Computed values

When CaCuPt2O6 [C2/m] is calculated with r²SCAN+U, the thermal-conductivity-weighted median phonon mean free path Λ50 at 300 K (Boltzmann transport, r2SCAN with Hubbard U) is 65.9 nm and the four-phonon contribution to the total scattering rate of heat-carrying phonons at 300 K (BTE, r2SCAN+U) is 6.0 %. When Ca2CuNi2V3O12 [Iba2] is calculated with r²SCAN+U, the thermal-conductivity-weighted median phonon mean free path Λ50 at 300 K (Boltzmann transport, r2SCAN with Hubbard U) is 21.7 nm and the four-phonon contribution to the total scattering rate of heat-carrying phonons at 300 K (BTE, r2SCAN+U) is 10.0 %. When AgCuO2 [P2/m] is calculated with r²SCAN+U, the thermal-conductivity-weighted median phonon mean free path Λ50 at 300 K (Boltzmann transport, r2SCAN with Hubbard U) is 23.5 nm and the four-phonon contribution to the total scattering rate of heat-carrying phonons at 300 K (BTE, r2SCAN+U) is 9.3 %. When NiV3O8 [P1] is calculated with r²SCAN+U, the thermal-conductivity-weighted median phonon mean free path Λ50 at 300 K (Boltzmann transport, r2SCAN with Hubbard U) is 32.4 nm and the four-phonon contribution to the total scattering rate of heat-carrying phonons at 300 K (BTE, r2SCAN+U) is 6.4 %. We ran r²SCAN+U on Mg3VO4 [P2/c] and found that its thermal-conductivity-weighted median phonon mean free path Λ50 at 300 K (Boltzmann transport, r2SCAN with Hubbard U) is 43.8 nm and its four-phonon contribution to the total scattering rate of heat-carrying phonons at 300 K (BTE, r2SCAN+U) is 5.6 %.